Simulation summary

- ScNi2In (space group Fm-3m): r2SCAN net magnetic moment 0.0 μB per atom
- rhombohedral Ba2BiF4 (space group R3m): r2SCAN+rVV10 net magnetic moment 0.0 μB per atom
- tetragonal AgGaSiTe4 (space group I-4): r2SCAN+rVV10 net magnetic moment 0.0 μB per atom
- tetragonal RbMgBi (space group P4/nmm): r2SCAN+rVV10 net magnetic moment 0.0 μB per atom
- tetragonal Y2MgPd2 (space group P4/mbm): PBE net magnetic moment 0.0 μB per atom
- rhombohedral Hf2NCl2 (space group R-3m): rev-vdW-DF2 net magnetic moment 0.0 μB per atom
- trigonal WRe4N (space group P3m1): r2SCAN net magnetic moment 0.0 μB per atom
- tetragonal Sr3PbSe2S2 (space group I4/mmm): HSE06 net magnetic moment 0.0 μB per atom
- monoclinic La2AlSiH3 (space group Pm): PBEsol net magnetic moment 0.0 μB per atom
- BaTlPbBi (space group Pmmm): r2SCAN+rVV10 net magnetic moment 0.0 μB per atom
- CaNi2Ge2 (space group I4/mmm): r2SCAN net magnetic moment 0.0 μB per atom
- orthorhombic Mo2NiAl2B2 (space group Cmmm): r2SCAN net magnetic moment 0.0 μB per atom